Computed values

Compound; Space group; System; Theory; Result
CdAl2S3Se; P1, No. 1; substitutional P on the Se site, 1 in 5; r2SCANh; "calculated widest gap near the Fermi level 2.270 eV; calculated gap between filled and empty levels 2.270 eV; net spin moment of the cell 1 μB; largest spin moment on one atom 0.488 μB"
CuNO3; R-3c; Cd substituting for Cu, 1 in 8; HSE06; "calculated widest gap near the Fermi level 1.092 eV; calculated gap between filled and empty levels 0.000 eV"